DFT results

[r2SCAN+rVV10] β-Si3N4(0001) with 6.0 NH2 and 6.0 NH per nm², after replacing 2.0 NH2 per nm² by Cl, 1.50 nm² cell (remark: from a provisional projection): initial-state average ICOHP of the back bonds to N left unbroken, for surface Si that gains 1 added Cl neighbors = -8.21 eV, post-modification mean ICOHP of surviving back bonds to N at surface Si bonded to 1 added Cl = -8.30 eV